Calculated properties

2D heterostructure WSi2N4/MoxW1−xSe2 (x = 0.25) by r2SCAN+rVV10 with HSE06 band edges (remark: this method failed a lab check: barrier for holes) → hole barrier from Mo0.25W0.75Se2 into WSi2N4 0.375 eV
2D heterostructure PtSTe/In2Se3-oct by r2SCAN+rVV10 with HSE06 band edges (remark: unreliable, as it has next to no gap; this method failed a lab check: barrier for holes) → hole barrier from In2Se3-oct into PtSTe -1.600 eV
2D heterostructure MoS2/HfSeS by r2SCAN+rVV10 with HSE06 band edges (remark: this method failed a lab check: barrier for holes) → hole barrier from HfSeS into MoS2 0.110 eV
2D heterostructure antimonene/ZnPS3 by r2SCAN+rVV10 with HSE06 band edges (remark: this method failed a lab check: barrier for holes) → hole barrier from ZnPS3 into antimonene -1.935 eV